Computed values

[PBEsol + non-self-consistent spin-orbit coupling on rescaled r²SCAN geometries] cubic Ru-Al compound RuAl (space group Pm-3m, #221), substrate-free layer, 3.13 nm thick, parallel to the (100) plane, 21 atomic layers, both faces Al-terminated, 300 K, current along [010] (remark: not checked against measurements): conductance per unit width in the ballistic limit (Fermi energy shifted by -0.2 eV) = 52.0 G₀/nm, conductance per unit width in the ballistic limit (Fermi energy shifted by -0.1 eV) = 48.8 G₀/nm, conductance per unit width in the ballistic limit (Fermi energy shifted by +0.1 eV) = 39.6 G₀/nm, conductance per unit width in the ballistic limit (Fermi energy shifted by +0.2 eV) = 35.3 G₀/nm
[r2SCAN] cubic Ir (space group Fm-3m, #225), substrate-free layer, 1.78 nm thick, parallel to the (111) plane, 8 atomic layers, with 7.8 F atoms/nm² adsorbed in an ordered layer on the top face, 300 K, current along [10-1] (remark: not checked against measurements): conductance per unit width in the ballistic limit (Fermi energy shifted by -0.2 eV) = 34.0 G₀/nm, conductance per unit width in the ballistic limit (Fermi energy shifted by -0.1 eV) = 33.5 G₀/nm, conductance per unit width in the ballistic limit (Fermi energy shifted by +0.1 eV) = 32.3 G₀/nm, conductance per unit width in the ballistic limit (Fermi energy shifted by +0.2 eV) = 33.1 G₀/nm
[r2SCAN] cubic Mo (space group Im-3m, #229), substrate-free layer, 2.28 nm thick, parallel to the (111) plane, 25 atomic layers, 300 K, current along [1-21] (remark: not checked against measurements): ballistic conductance normalised to width = 13.9 G₀/nm, conductance per unit cross-section in the ballistic limit = 0.475 ×10¹⁵ S/m², ballistic conductance per unit area relative to bulk = 0.398, fraction of bulk conductivity at the same constant scattering time = 0.162
[RPBE on rescaled r²SCAN geometries] cubic Cu (space group Fm-3m, #225), substrate-free layer, 1.24 nm thick, parallel to the (111) plane, 6 atomic layers, with 9 F atoms/nm² adsorbed in an ordered layer on the top face, 300 K, current along [1-21] (remark: not checked against measurements): conductance per unit width in the ballistic limit (Fermi energy shifted by -0.2 eV) = 14.6 G₀/nm, conductance per unit width in the ballistic limit (Fermi energy shifted by -0.1 eV) = 14.9 G₀/nm, conductance per unit width in the ballistic limit (Fermi energy shifted by +0.1 eV) = 15.2 G₀/nm, conductance per unit width in the ballistic limit (Fermi energy shifted by +0.2 eV) = 15.4 G₀/nm
[r2SCAN] hexagonal molybdenum phosphide (MoP) (space group P-6m2, #187), substrate-free layer, 1.75 nm thick, parallel to the (0001) plane, 11 atomic layers, both faces Mo-terminated, with 5.5 F atoms/nm² adsorbed in an ordered layer on the top face, 300 K, current along [1-100] (remark: not checked against measurements): ballistic conductance normalised to width = 13.2 G₀/nm, conductance per unit cross-section in the ballistic limit = 0.586 ×10¹⁵ S/m², ballistic conductance per unit area relative to bulk = 0.987, fraction of bulk conductivity at the same constant scattering time = 0.599, ballistic conductance normalized to the clean-film value in the same crystallographic direction = 1.04
[r2SCAN] cubic cobalt silicide (CoSi2) (space group Fm-3m, #225), substrate-free layer, 1.13 nm thick, parallel to the (110) plane, 6 atomic layers, with 5 O atoms/nm² adsorbed in an ordered layer on the top face, 300 K, current along [001] (remark: not checked against measurements): ballistic conductance normalised to width = 6.01 G₀/nm, conductance per unit cross-section in the ballistic limit = 0.413 ×10¹⁵ S/m², ballistic conductance per unit area relative to bulk = 0.521, fraction of bulk conductivity at the same constant scattering time = 0.244, ballistic conductance normalized to the clean-film value in the same crystallographic direction = 1.10
[PBEsol on rescaled r²SCAN geometries] cubic Ni-Al compound NiAl (space group Pm-3m, #221), substrate-free layer, 4.05 nm thick, parallel to the (110) plane, 20 atomic layers, 300 K, current along [1-10] (remark: not checked against measurements): conductance per unit width in the ballistic limit (Fermi energy shifted by -0.2 eV) = 48.1 G₀/nm, conductance per unit width in the ballistic limit (Fermi energy shifted by -0.1 eV) = 46.6 G₀/nm, conductance per unit width in the ballistic limit (Fermi energy shifted by +0.1 eV) = 46.8 G₀/nm, conductance per unit width in the ballistic limit (Fermi energy shifted by +0.2 eV) = 46.4 G₀/nm